DFT results

Q: What does HSE give for Ca12PdV7O32 (P1)?
A: The calculated band gap Eg is 1.81 eV.

Q: What does r²SCAN give for Nb2 O12 Pb4 Ti1 Zn1 (Pm)?
A: The ΔEf is -2.22 eV per atom.

Task: estimate the r2SCAN+rVV10 result for Ca2 Li4 Mg1 N6 Si2 (C2/m).
Answer: bulk modulus K 112 GPa

Task: estimate the r2SCAN+rVV10 result for Cd1 Cu2 Ge1 Te4 (Pmn21).
Answer: volume per atom 28.2 Å^3/atom

Task: estimate the r²SCAN result for Cu2MgSnTe4 (I-4).
Answer: crystallographic density Dx 5.42 g cm⁻³, energy above the lowest-energy combination of other phases 26 meV atom⁻¹ and cohesive energy 3.10 eV per atom

Q: What does r²SCAN give for Ag2HgSnSe2S2 (C2)?
A: The r2SCAN electronic dielectric constant is 10.11.

Task: estimate the RPBE result for a (001) slab of palladium boride Pd4B (C2/c).
Answer: ΔE_ads of undissociated O2 at the RPBE level -0.50 eV

Q: What does r²SCAN give for N40 Si29 Ti1 (Pm)?
A: The bulk modulus K is 250 GPa.

Q: What does r²SCAN give for CdZn4Se5 (I-4)?
A: The crystallographic density Dx is 5.36 g cm⁻³, the energy above the lowest-energy combination of other phases is 5 meV atom⁻¹ and the cohesive energy is 2.78 eV per atom.

Q: What does r2SCAN+U+rVV10 give for the lead manganese oxide Pb2Mn3O8 (C2/m)?
A: The bulk modulus K is 81 GPa.

Q: What does r2SCAN+rVV10 give for a (110) slab of TlSe-type thallium indium diselenide (remark: may be polar)?
A: The surface energy σ is 0.72 J/m².

Q: What does r2SCAN+rVV10 give for infinite-layer CaCuO2?
A: The elongation ratio of the Wulff shape is 1, the flatness of the Wulff polyhedron is 1.34, the surface area fraction of the dominant form on the equilibrium crystal shape is 30 %, the ⟨γ⟩_Wulff is 1.47 J/m², the nanoparticle formation energy (size 5 nm) is -1.922 eV per atom and the equilibrium crystal shape (ECS) sphericity Ψ is 0.95.

Q: What does r²SCAN give for the (311) surface of orthorhombic YF3 (Pnma)?
A: The ionization potential is 8.08 eV.

Task: estimate the r2SCAN+rVV10 result for the nickel bismuth antimonide Ni2BiSb (P-6m2) (nonmagnetic calculation).
Answer: ΔEf -0.13 eV per atom

Q: What does r2SCAN+rVV10 give for the niobium telluride NbTe3 (Cmcm)?
A: The crystallographic density Dx is 7.34 g cm⁻³, the energy above the lowest-energy combination of other phases is 18 meV atom⁻¹, the cohesive energy is 3.96 eV per atom and the total density of states (TDOS) at EF is 0.41 per eV per atom.

Q: What does r²SCAN give for the tantalum ruthenium phosphide TaRuP (Pnma)?
A: The crystallographic density Dx is 12.42 g cm⁻³, the energy above the lowest-energy combination of other phases is -55 meV atom⁻¹, the cohesive energy is 6.70 eV per atom and the total density of states (TDOS) at EF is 0.20 per eV per atom.

Q: What does r²SCAN give for La3Pt5 intermetallic (P-62m)?
A: The magnetization M is 0.00 Bohr magnetons per atom.

Task: estimate the r²SCAN result for cubic spinel zinc indate.
Answer: crystallographic density Dx 6.71 g cm⁻³, energy above the lowest-energy combination of other phases 33 meV atom⁻¹ and cohesive energy 4.28 eV per atom

Task: estimate the r2SCAN+rVV10 result for a (113) slab of As1 Ge1 Te2 (P4/mmm).
Answer: WF 4.62 eV

Q: What does r²SCAN give for Sc5AsTe5 (C2/m)?
A: The ΔEf is -1.44 eV per atom.

Q: What does r2SCAN+U give for the tungsten oxide W3O8 (Pbam)?
A: The magnetization M is 0.00 Bohr magnetons per atom.

Task: estimate the GGA-PBEsol result for Pt2Ga3 intermetallic (P-3m1).
Answer: crystallographic density Dx 12.24 g cm⁻³, energy above the lowest-energy combination of other phases 5 meV atom⁻¹ and total density of states (TDOS) at EF 0.22 per eV per atom

Q: What does r²SCAN give for MnSn2 (I4/mcm)?
A: The magnetization M is 0.00 Bohr magnetons per atom.

Task: estimate the r2SCAN+rVV10 result for the zirconium titanium telluride Zr2TiTe4 (C2/m).
Answer: largest local moment 1.13 μ_B, μ0M 0.00 T, magnitude of the spin polarisation of the Fermi-level density of states 0.00 % and energy advantage of parallel spin alignment over the best alternative arrangement -9 meV per magnetic atom